Calculated properties

h-boron nitride, C at the B position by r²SCAN+rVV10 with HSE06 band edges (remark: such peaks were too low in GaN; this method missed its lab check on levels) -> emission peak if radiative (hole capture at charge 0) 3.12 eV
amorphous TiO2 with 4.1 OH per nm², reaction MoO2Br2 → MoO2Br* + Br*, 1.46 nm² cell, gas at 10 Pa by transition-state theory on HSE06-D3(BJ)//r²SCAN+rVV10 (remark: r2SCAN+rVV10 missed its lab check on sticking probabilities; one patch of a glass that a learned potential made; the product can fall back, so it assumes a further step that takes 1 s; the saddle may be that of another motion; with estimated vibrations) -> log10 of the net rate per site in s⁻¹, ignoring competing reactions (150 °C) 3.0, log10 of the net rate per site in s⁻¹, ignoring competing reactions (250 °C) 0.0, log10 of the net rate per site in s⁻¹, ignoring competing reactions (350 °C) -2.3, log10 of the net rate per site in s⁻¹, ignoring competing reactions (450 °C) -4.0
amorphous In-Ga-Zn oxide (In:Ga:Zn = 2:3:1), In atom (neighbours O at 2.09, 2.16 and 2.17 Å; nearest metal Zn at 3.15 Å; 2.15 Å from the defect) with the most spin in its sphere at an O vacancy holding one H (charge 0; as H on metal; the missing O was bonded to 2 Ga and 1 Zn; nearest metals Zn at 2.1 Å, In at 2.1 Å, In at 2.5 Å, Ga at 3.2 Å and Ga at 3.6 Å) by LAK on r²SCAN geometries (remark: not checked against measurements; a learned potential made the glass; the isotropic part lacks core polarization; this form is never the stable one in HSE06) -> isotropic ¹¹⁵In hyperfine coupling 5862 MHz, principal ¹¹⁵In hyperfine value (smallest in size) 5773 MHz, principal ¹¹⁵In hyperfine value (middle in size) 5782 MHz, principal ¹¹⁵In hyperfine value (largest in size) 6033 MHz
nickel monosilicide (NiSi) [Pnma], freestanding 1.84-nm-thick (010)-oriented thin film, slab of 11 atomic layers, ordered F adlayer (3.5 atoms/nm²) on the top surface by RPBE on rescaled r²SCAN geometries (remark: not checked against measurements) -> adsorption energy per F atom (against ½ F2, negative if bound, without zero-point energy) -4.04 eV
C on Si's site with added H near the interface of SiO2 on the polar faces of 4H-SiC, 0.8 Å into the 4H-SiC from interface 1, the Si face, (0001), of 4H-SiC against SiO2 by HISS (remark: one site in one model; shallow levels aren't counted; the passivant doesn't stay bonded at the defect; includes a wider rearrangement of the stack; its depth differs with its charge) -> stable charge with the Fermi level at the VBM of 4H-SiC 3 e, stable charge with the Fermi level at the CBM of 4H-SiC -1 e
bond scission of adsorbed CH2NH that gives CH2* and NH* on the Al-terminated (110) surface of Al3Ti by harmonic transition-state theory on RPBE//rev-vdW-DF2 -> log10 of the forward rate constant in s⁻¹ (200 °C) 3.0, log10 of the forward rate constant in s⁻¹ (300 °C) 4.9, log10 of the forward rate constant in s⁻¹ (400 °C) 6.2, log10 of the backward rate constant in s⁻¹ (300 °C, per site at unit coverages) -5.1, log10 of the reaction probability per collision from the gas (300 °C) -6.3
third transition state in the aqueous cleavage of the Si-Si bond of Si(SiH3)F2-SiH3 (a cluster model of silicon) by water (helped by ethylenediamine), 3 further explicit waters, etchant at 1 mol/L, associative path; at this point: Si-Si breaks by ωB97M-V/SMD//B3LYP-D4 -> Si-Si Wiberg bond order (bond to the leaving group) 0.38, intrinsic atomic orbital charge on the central Si 1.47 e, intrinsic atomic orbital charge on the leaving Si -0.14 e
a single Mo adatom on one layer of pseudomorphic Co on Rh(111) by GGA-PBEsol (remark: the adatom is metastable, as it's lower once it enters or rearranges the surface; it's partly embedded in the top layer; the added element's arrangement is assumed) -> energy change on exchange with a surface atom -0.443 eV